First-principles data

[hybrid DFT (HSE06)] α-Al2O3 (space group R-3c, rhombohedral), Mg substituting for Al neighboring Y substituting for Al, global-minimum configuration found for each charge state (remark: not checked against measurements): hydrostatic strain-induced shift in formation energy for charge state q = -1 at ΔV/V = -1.5%, with EF at the valence band maximum = 444 meV, hydrostatic strain-induced shift in formation energy for charge state q = -1 at ΔV/V = +1.5%, with EF at the valence band maximum = -437 meV, ΔE_form (-2% biaxial strain, (001) plane, q = -1, EF at VBM) = 1024 meV, ΔE_form (+2% biaxial strain, (001) plane, q = -1, EF at VBM) = -1212 meV, strain-induced shift in formation energy for the lowest-energy defect orientation, uniaxial stress along [100], -1% strain, q = -1, EF = E_VBM = 160 meV, strain-induced shift in formation energy for the lowest-energy defect orientation, uniaxial stress along [100], +1% strain, q = -1, EF = E_VBM = -233 meV
[hybrid DFT (HSE06)] wurtzite GaN (space group P63mc), Ca on Ga's site next to Cd on Ga's site, in its lowest form at each charge (remark: the spin is unsure; not checked against measurements): hydrostatic strain-induced shift in formation energy for charge state q = +1 at ΔV/V = -1.5%, with EF at the valence band maximum = 378 meV, hydrostatic strain-induced shift in formation energy for charge state q = +1 at ΔV/V = +1.5%, with EF at the valence band maximum = -371 meV, ΔE_form (-2% biaxial strain, (001) plane, q = +1, EF at VBM) = 848 meV, strain-induced shift in formation energy for the lowest-energy defect orientation, uniaxial stress along [100], -1% strain, q = +1, EF = E_VBM = 141 meV, strain-induced shift in formation energy for the lowest-energy defect orientation, uniaxial stress along [100], +1% strain, q = +1, EF = E_VBM = -149 meV
[hybrid DFT (HSE06)] baddeleyite-type HfO2, Mg substituting for Hf neighboring Sn substituting for Hf, global-minimum configuration found for each charge state (remark: not checked against measurements): hydrostatic strain-induced shift in formation energy for charge state q = -2 at ΔV/V = -1.5%, with EF at the valence band maximum = 54 meV, hydrostatic strain-induced shift in formation energy for charge state q = -2 at ΔV/V = +1.5%, with EF at the valence band maximum = -32 meV, ΔE_form (-2% biaxial strain, (001) plane, q = -2, EF at VBM) = 57 meV, ΔE_form (+2% biaxial strain, (001) plane, q = -2, EF at VBM) = -45 meV, strain-induced shift in formation energy for charge state q = -2 with EF at the valence band maximum, uniaxial stress along [100], ε = -1% = 85 meV, strain-induced shift in formation energy for charge state q = -2 with EF at the valence band maximum, uniaxial stress along [100], ε = +1% = -85 meV
[hybrid DFT (HSE06)] ordered Hf0.5Zr0.5O2 (space group Pc, monoclinic), La substituting for Zr neighboring Ta substituting for Hf, chemically ordered alloy, most stable configuration at every charge state (remark: the supercell may bias an open shell's anisotropy; not checked against measurements): hydrostatic strain-induced shift in formation energy for charge state q = -1 at ΔV/V = -1.5%, with EF at the valence band maximum = 250 meV, hydrostatic strain-induced shift in formation energy for charge state q = -1 at ΔV/V = +1.5%, with EF at the valence band maximum = -236 meV, ΔE_form (-2% biaxial strain, (001) plane, q = -1, EF at VBM) = 423 meV, ΔE_form (+2% biaxial strain, (001) plane, q = -1, EF at VBM) = -392 meV, strain-induced shift in formation energy for charge state q = -1 with EF at the valence band maximum, uniaxial stress along [100], ε = -1% = 26 meV, strain-induced shift in formation energy for charge state q = -1 with EF at the valence band maximum, uniaxial stress along [100], ε = +1% = -26 meV
[hybrid DFT (HSE06)] alpha-quartz O2Si (space group P3_221, trigonal), Al substituting for Si neighboring B substituting for Si, global-minimum configuration found for each charge state (remark: the pair may not be bound; not checked against measurements): hydrostatic strain-induced shift in formation energy for charge state q = -2 at ΔV/V = -1.5%, with EF at the valence band maximum = -12 meV, hydrostatic strain-induced shift in formation energy for charge state q = -2 at ΔV/V = +1.5%, with EF at the valence band maximum = 5 meV, ΔE_form (-2% biaxial strain, (001) plane, q = -2, EF at VBM) = -6 meV, ΔE_form (+2% biaxial strain, (001) plane, q = -2, EF at VBM) = -34 meV, strain-induced shift in formation energy for the lowest-energy defect orientation, uniaxial stress along [100], -1% strain, q = -2, EF = E_VBM = -23 meV, strain-induced shift in formation energy for the lowest-energy defect orientation, uniaxial stress along [100], +1% strain, q = -2, EF = E_VBM = -49 meV
[hybrid DFT (HSE06)] α-Ge, substitutional In impurity neighboring a substitutional S impurity, global-minimum configuration found for each charge state: hydrostatic strain-induced shift in formation energy for charge state q = +1 at ΔV/V = -1.5%, with EF at the valence band maximum = 75 meV, hydrostatic strain-induced shift in formation energy for charge state q = +1 at ΔV/V = +1.5%, with EF at the valence band maximum = -74 meV, E_f(ε) − E_f(0) for charge state q = +1 with EF at the VBM, biaxial strain ε = -2% in the (001) plane, most favorable orientation = 216 meV, E_f(ε) − E_f(0) for charge state q = +1 with EF at the VBM, biaxial strain ε = +2% in the (001) plane, most favorable orientation = 35 meV, strain-induced shift in formation energy for the lowest-energy defect orientation, uniaxial stress along [110], -1% strain, q = +1, EF = E_VBM = 93 meV, strain-induced shift in formation energy for the lowest-energy defect orientation, uniaxial stress along [110], +1% strain, q = +1, EF = E_VBM = 6 meV
[hybrid DFT (HSE06)] beta-Ga2O3, C substituting for O neighboring Zn substituting for Ga, global-minimum configuration found for each charge state (remark: not checked against measurements): hydrostatic strain-induced shift in formation energy for charge state q = +3 at ΔV/V = -1.5%, with EF at the valence band maximum = 144 meV, hydrostatic strain-induced shift in formation energy for charge state q = +3 at ΔV/V = +1.5%, with EF at the valence band maximum = -159 meV, ΔE_form (-2% biaxial strain, (001) plane, q = +3, EF at VBM) = 247 meV, ΔE_form (+2% biaxial strain, (001) plane, q = +3, EF at VBM) = -26 meV, strain-induced shift in formation energy for charge state q = +3 with EF at the valence band maximum, uniaxial stress along [100], ε = -1% = 36 meV, strain-induced shift in formation energy for charge state q = +3 with EF at the valence band maximum, uniaxial stress along [100], ε = +1% = -39 meV